Computed values

formula, space group, system, functional, remark, result
ordered Hf0.5Zr0.5O2, Pc, "Ta substitutional on Hf (TaHf), polar orthorhombic phase, Hf and Zr in alternate (001) planes, charge 0, spin 1/2, about C1 symmetry, nucleus: Zr with 7 O at 2.04 to 2.26 Å, 3.92 Å from the atom with the most spin", hybrid DFT (HSE06), hardly checked against measurements for such a metal; the isotropic part is numerically unsure by about 3 MHz; the isotropic part lacks core polarization, isotropic ⁹¹Zr hyperfine coupling a -3.93 MHz
monoclinic HfO2, P21/c, "Cu–Y defect pair (Cu_i–Y_Hf), charge -2, atom: O with 1 Cu at 2.00 Å, 2 Hf at 2.07 to 2.12 Å and 1 Y at 2.31 Å, 2.0 Å from the defect", PBEsol ΔSCF on r2SCAN geometries, such values missed their lab check, core-level O 1s binding-energy shift (relative to the same site in the perfect crystal) -0.75 eV; core-level O 1s binding-energy shift (relative to the mean over O's sites in the perfect crystal) -0.99 eV
anatase-based superlattice with TiO2 and SnO2 layers parallel to the (001) plane, -, "period of 2 + 1 cation planes, relaxed to zero stress", r2SCAN+rVV10, not checked against measurements, energy relative to 0.667 anatase TiO2 + 0.333 rutile SnO2 184.5 meV per formula unit
an intermediate of the gas-phase ligand exchange Ti(N(CH3)2)2Cl2 + AlH3 → TiH(N(CH3)2)2Cl + AlH2Cl, -, "singlet, with both the old and the new bonds", ωB97M-V//ωB97X-D3(BJ), not checked against measurements, enthalpy at 298 K relative to the separated reactants -90.5 kJ/mol